Task: estimate the LAK result for MgZnO₂ (P3m1, #156) (P3m1 chemical order, 50% hetero-pairs).
Answer: calculated band gap 2.40 eV
As measured, Mg0.5Zn0.5O (alloy) has a band gap of 4.5 eV (film, metastable solid solution).

Q: What does rev-vdW-DF2 give for BaSr₂Nb₃O₉ (P4/mmm, #123)?
A: The volume is 13.6 Å³ per atom.